Simulation summary

Within r2SCAN, substitutional N at the O site in low-density amorphous InGaZnO4 (ρ = 4.75 g/cm³) (original O-site coordination: 1 Zn + 2 In at 2.06, 2.07 and 2.09 Å, respectively) (remark: a learned potential made the glass; not checked against measurements, and a related check on crystals missed; the RPA puts such levels lower in energy; one site in one model) is found to have a (-/+) charge transition level below the CBM of 0.71 eV.